First-principles data

compound; system; method; remark; ΔH(298 K) relative to separated reactants [kJ mol⁻¹]
product-complex minimum on the gas-phase potential energy surface for WF6 + SiH(NH2)3 → WHF5 + SiF(NH2)3; "singlet; second reactant: a molecular model of a hydride on nitride; surface modeled: silicon nitride"; PW6B95-D3(BJ)//ωB97X-D3(BJ); not checked against measurements; -96.5
the reactant complex of the gas-phase ligand exchange Mo(N(CH3)2)4 + Al(CH3)2Cl → Mo(N(CH3)2)3Cl + Al(N(CH3)2)(CH3)2; singlet; r²SCAN-D4//ωB97X-D3(BJ) (ωB97X-V for some structures); not checked against measurements; -125.7
pre-reaction complex for the gas-phase abstraction reaction ZnCl2 + CH3 → ZnCl + CH3Cl; doublet; PW6B95-D3(BJ)//ωB97X-D3(BJ); not checked against measurements; -29.5
pre-reaction complex of the gas-phase addition MoO2F2 + CH3OH → MoO(CH3O)(OH)F2; singlet; r²SCAN-D4//ωB97X-D3(BJ); not checked against measurements; -62.1
intermediate of the gas-phase reaction CoCp(CO)2 + Si(CH3)(OSiH3)3 → Co(CH3)(CO)2 + Si(OSiH3)3(cyclo[CHCHCHCHCH]); "singlet, whose only reacting bonds are the old Co-C and the new Co-C; second reactant: a molecular model of a methyl; surface modeled: a low-k organosilicate"; PBE0-D3(BJ)//ωB97X-D3(BJ); not checked against measurements; 193.2
pre-reaction complex of the gas-phase addition WOCl4 + H2O → W(OH)2Cl4; singlet; ωB97M-V//ωB97X-D3(BJ); not checked against measurements; -63.9
the reactant complex of the gas-phase insertion InCl3 + SiCl2 → In(SiCl3)Cl2; singlet; PBE0-D3(BJ)//ωB97X-D3(BJ); not checked against measurements; -81.5
reactant complex of the gas-phase reaction Hf(CH3O)(MeCp)2(CH3) + Si(OH)(NH2)3 → Hf(OSi(NH2)3)(CH3O)(MeCp)2 + CH4; "singlet; second reactant: a molecular model of a silanol on nitride; surface modeled: silicon nitride"; r²SCAN-D4//ωB97X-D3(BJ); not checked against measurements; -39.4